DFT results

Within PET-OMAD-S (machine-learned potential), moissanite-6H (SiC) (initial symmetry P63mc, configuration 2) is found to have an energy relative to the P63mc (form 1) structure of -0.86 meV/atom.
wurtzite ZnS in P63mc (started as wurtzite) was studied in DFT (PBEsol), where its energy relative to the P63mc (form 1) structure equals 2.18 meV/atom.